Ba5Ru2O9Cl2 [P63/mmc] | r2SCAN+rVV10 | G: 24 GPa | Young's modulus (Y): 64 GPa
pseudobrookite Sc2TiO5, spin-unpolarized | DFT-r2SCAN | volume: 12.5 Å³ per atom
Rb2NaGdH6 [Fm-3m] | r2SCAN+U, at the ground state's structure | estimated depth of the Ce³⁺ 5d level below the conduction band edge: 0.50 eV
Ca2DyNbO6 [Pc, monoclinic] | DFT-r2SCAN | formation enthalpy: -3.40 eV/atom